Crystal, Case, Functional, "Mean Mg charge state from Bader partitioning, positive for electron loss [e]", "Mean Hf charge state from Bader partitioning, positive for electron loss [e]", "Mean O charge state from Bader partitioning, positive for electron loss [e]"
monoclinic P21/c HfO₂ with 3.12% cation-site Mg doping and 1.56% of O sites vacant for charge compensation, "clamped to the polar phase's (001) plane at -3% biaxial strain, in its own lowest orientation, one quasi-random Hf31MgO63 cell", r²SCAN+rVV10, 1.76, 2.71, -1.36